Computed values

Task: estimate the DFT-r2SCAN result for TaRu2Rh (P4/mmm, no. 123).
Answer: bare Drude plasma energy 7.01 eV, lowest of the three principal unscreened plasma energies 6.93 eV, lowest plasmon excitation energy 10.35 eV, solar absorptivity of the opaque material 33 %, visible light transmittance of a 10 nm film 14 % and spectral extent of optical hyperbolicity 0.00 eV

Q: What does DFT-r2SCAN give for FrGaO2 (Ima2, no. 46)?
A: The energy above hull (E_hull) is 0.0 meV per atom, the ρ_calc is 7.26 g/cc and the DFT+SOC formation energy is -1.915 eV/atom.

Task: estimate the r2SCAN+rVV10 result for KTl2BiBr6 (R3, no. 146).
Answer: me* 1.60 m_0

Task: estimate the DFT-HSE06 result for CaIn2SnTe4 (P2/m).
Answer: theoretical band gap 0.0 eV

Task: estimate the DFT-r2SCAN result for Sc3FeIn3Ge2 (P-62m).
Answer: magnetization M 0.0 μB/atom

Task: estimate the DFT-r2SCAN result for La2AuAl (P21/m, no. 11).
Answer: average Bader volume of La 27.0 Å^3, average Bader volume of Au 36.3 Å^3 and average Bader volume of Al 24.0 Å^3

Task: estimate the r2SCAN+rVV10 result for PdN2F2 (C2/m, no. 12).
Answer: energy above hull (E_hull) 128 meV per atom, cohesive energy (E_coh) 3.91 eV/atom and ρ_calc 3.62 g/cc

Q: What does DFT-r2SCAN give for NbCoGa2 (P4/mmm, no. 123)?
A: The largest local spin moment inside an integration sphere is 0.89 μB.

Q: What does r2SCAN+U give for paramontroseite VO2?
A: The σ_abs/V for a small spherical nanoparticle in water at λ = 400–700 nm is 7.1 μm²/μm³ and the σ_abs/V for a small spherical nanoparticle in water at λ = 700–1350 nm is 12 μm²/μm³.

Q: What does DFT-r2SCAN give for ScMg2Au (Cmcm, no. 63)?
A: The worst-axis ρ0λ is 15.3 ×10⁻¹⁶ Ω m².

Q: What does DFT-r2SCAN give for Sc5GaSn3 (P63/mcm, no. 193)?
A: The N(EF) with SOC is 0.92 per eV per atom.

Task: estimate the DFT-r2SCAN result for CuCo4GaSe8 (F-43m).
Answer: DOS effective mass md* of the conduction band 1.9 m_0, NC (300 K) 6.4e+19 cm^-3, energy separation to the next conduction band 0.03 eV, hole effective mass 2.4 m_0, hole density-of-states effective mass 5.1 m_0 and VB effective density of states at 300 K 2.9e+20 cm^-3